Relaxed structures from a DFT study of the etch step SF6(g) → 4 F (each on 1 Si) + SF2 (on 1 C) (SF6 breaking its S-F bond) on bare 4H-SiC(11-20)

They can include metastable forms and reference structures, such as a clean host or a free molecule. Learned potentials proposed many of the starting structures, and made any amorphous part.

A slab (C56F6SSi56), relaxed in r2SCAN+rVV10 with the first 48 atoms held:
119
Lattice="10.6518 0 0 0 10.0683 0 0 0 27.5" pbc="T T F"
C 5.323 3.176 6
C 10.648 3.176 6
C 0.009 8.21 6
C 5.334 8.21 6
C 3.58 0.685 6.093
C 8.906 0.686 6.093
C 1.751 5.72 6.093
C 7.077 5.72 6.093
Si 0.177 4.915 6.233
Si 5.503 4.915 6.233
Si 5.154 9.95 6.233
Si 10.48 9.95 6.233
Si 3.742 2.418 6.278
Si 9.068 2.418 6.278
Si 1.589 7.452 6.278
Si 6.915 7.453 6.278
Si 2.654 0.008 7.532
Si 7.98 0.009 7.532
C 0.896 0.635 7.545
C 6.222 0.635 7.545
Si 0.884 2.519 7.497
Si 6.21 2.519 7.497
Si 2.677 5.043 7.533
Si 8.003 5.043 7.533
C 4.435 5.669 7.545
C 9.761 5.669 7.545
Si 4.447 7.553 7.497
Si 9.773 7.553 7.497
C 2.646 3.164 7.559
C 7.971 3.164 7.559
C 2.685 8.198 7.559
C 8.011 8.198 7.559
C 3.536 0.614 9.109
C 8.862 0.615 9.109
Si 3.553 2.506 9.117
Si 8.879 2.507 9.117
C 0.009 3.133 9.095
C 5.335 3.133 9.095
Si 0.018 5.021 9.114
Si 5.344 5.021 9.114
C 1.795 5.648 9.109
C 7.121 5.649 9.109
Si 1.778 7.54 9.117
Si 7.104 7.542 9.118
C 5.322 8.167 9.095
C 10.648 8.167 9.095
Si 5.313 10.055 9.114
Si 10.639 10.055 9.114
C 0.886 0.617 10.645
C 6.212 0.617 10.645
Si 0.883 2.512 10.645
Si 6.209 2.512 10.644
C 2.66 3.143 10.645
C 7.986 3.144 10.645
Si 2.669 5.03 10.645
Si 7.994 5.031 10.645
C 4.446 5.651 10.646
C 9.771 5.651 10.645
Si 4.448 7.546 10.645
Si 9.774 7.546 10.645
C 2.672 8.178 10.645
C 7.998 8.178 10.646
Si 2.663 10.064 10.645
Si 7.989 10.065 10.645
C 3.536 0.614 12.181
C 8.863 0.614 12.181
Si 3.554 2.507 12.173
Si 8.88 2.507 12.173
C 0.01 3.133 12.195
C 5.335 3.133 12.193
Si 0.019 5.022 12.176
Si 5.343 5.022 12.178
C 1.796 5.648 12.181
C 7.12 5.649 12.18
Si 1.779 7.541 12.173
Si 7.103 7.541 12.173
C 5.322 8.167 12.195
C 10.649 8.167 12.195
Si 5.313 10.055 12.175
Si 10.639 10.056 12.176
C 0.897 0.635 13.747
C 6.223 0.635 13.743
C 2.648 3.164 13.735
C 7.972 3.165 13.73
C 9.757 5.67 13.744
C 2.686 8.199 13.732
C 8.011 8.198 13.733
Si 2.655 0.009 13.759
Si 7.98 0.009 13.758
Si 0.885 2.519 13.795
Si 6.211 2.519 13.79
Si 2.677 5.043 13.758
Si 8 5.044 13.757
C 4.436 5.667 13.751
Si 4.447 7.552 13.796
Si 9.772 7.553 13.794
Si 3.748 2.417 15.012
Si 9.067 2.42 15.012
Si 1.587 7.455 15.01
Si 6.916 7.451 15.014
Si 0.172 4.917 15.054
Si 5.504 4.911 15.064
Si 5.156 9.951 15.055
Si 10.479 9.951 15.057
C 3.582 0.685 15.2
C 8.906 0.688 15.197
C 1.743 5.724 15.189
C 7.077 5.718 15.199
C 5.329 3.171 15.289
C 10.648 3.178 15.291
C 0.007 8.212 15.291
C 5.337 8.213 15.29
F 4.304 5.722 17.313
F 3.014 3.939 17.736
F 5.044 4.079 18.63
S 3.769 4.994 18.631
F 2.502 5.918 18.606
F 4.528 6.056 19.505
F 3.243 4.283 19.926

A slab (C56F6SSi56), relaxed in r2SCAN+rVV10 with the first 48 atoms held:
119
Lattice="10.6518 0 0 0 10.0683 0 0 0 27.5" pbc="T T F"
C 5.323 3.176 6
C 10.648 3.176 6
C 0.009 8.21 6
C 5.334 8.21 6
C 3.58 0.685 6.093
C 8.906 0.686 6.093
C 1.751 5.72 6.093
C 7.077 5.72 6.093
Si 0.177 4.915 6.233
Si 5.503 4.915 6.233
Si 5.154 9.95 6.233
Si 10.48 9.95 6.233
Si 3.742 2.418 6.278
Si 9.068 2.418 6.278
Si 1.589 7.452 6.278
Si 6.915 7.453 6.278
Si 2.654 0.008 7.532
Si 7.98 0.009 7.532
C 0.896 0.635 7.545
C 6.222 0.635 7.545
Si 0.884 2.519 7.497
Si 6.21 2.519 7.497
Si 2.677 5.043 7.533
Si 8.003 5.043 7.533
C 4.435 5.669 7.545
C 9.761 5.669 7.545
Si 4.447 7.553 7.497
Si 9.773 7.553 7.497
C 2.646 3.164 7.559
C 7.971 3.164 7.559
C 2.685 8.198 7.559
C 8.011 8.198 7.559
C 3.536 0.614 9.109
C 8.862 0.615 9.109
Si 3.553 2.506 9.117
Si 8.879 2.507 9.117
C 0.009 3.133 9.095
C 5.335 3.133 9.095
Si 0.018 5.021 9.114
Si 5.344 5.021 9.114
C 1.795 5.648 9.109
C 7.121 5.649 9.109
Si 1.778 7.54 9.117
Si 7.104 7.542 9.118
C 5.322 8.167 9.095
C 10.648 8.167 9.095
Si 5.313 10.055 9.114
Si 10.639 10.055 9.114
C 0.886 0.617 10.645
C 6.212 0.617 10.646
Si 0.883 2.512 10.645
Si 6.209 2.512 10.645
C 2.66 3.143 10.645
C 7.985 3.144 10.645
Si 2.668 5.03 10.645
Si 7.994 5.031 10.645
C 4.445 5.651 10.645
C 9.771 5.651 10.645
Si 4.448 7.546 10.644
Si 9.774 7.546 10.645
C 2.671 8.177 10.645
C 7.998 8.178 10.646
Si 2.663 10.064 10.645
Si 7.989 10.065 10.645
C 3.538 0.614 12.18
C 8.862 0.614 12.181
Si 3.554 2.506 12.173
Si 8.879 2.507 12.173
C 0.009 3.133 12.195
C 5.336 3.132 12.195
Si 0.018 5.021 12.176
Si 5.344 5.02 12.175
C 1.794 5.648 12.181
C 7.121 5.649 12.181
Si 1.777 7.541 12.173
Si 7.103 7.541 12.173
C 5.322 8.167 12.192
C 10.647 8.167 12.196
Si 5.314 10.056 12.177
Si 10.639 10.056 12.176
C 0.9 0.635 13.744
C 2.646 3.163 13.733
C 7.971 3.165 13.731
C 4.434 5.669 13.743
C 9.76 5.67 13.747
C 2.685 8.198 13.73
C 8.01 8.198 13.735
Si 2.657 0.009 13.758
Si 7.98 0.009 13.759
C 6.221 0.633 13.751
Si 0.885 2.519 13.794
Si 6.21 2.517 13.796
Si 2.677 5.043 13.758
Si 8.002 5.043 13.759
Si 4.447 7.552 13.79
Si 9.772 7.553 13.796
Si 3.741 2.416 15.014
Si 9.071 2.422 15.01
Si 1.591 7.454 15.012
Si 6.909 7.45 15.012
Si 0.178 4.917 15.057
Si 5.502 4.916 15.056
Si 5.153 9.945 15.062
Si 10.485 9.951 15.054
C 3.581 0.684 15.2
C 8.914 0.69 15.19
C 1.751 5.722 15.197
C 7.076 5.718 15.2
C 5.32 3.178 15.29
C 10.65 3.179 15.291
C 0.01 8.212 15.292
C 5.328 8.204 15.287
F 6.359 0.646 17.344
F 7.685 8.94 17.686
F 5.648 8.993 18.574
S 6.902 9.934 18.627
F 8.15 0.816 18.656
F 6.116 0.866 19.548
F 7.438 9.171 19.889
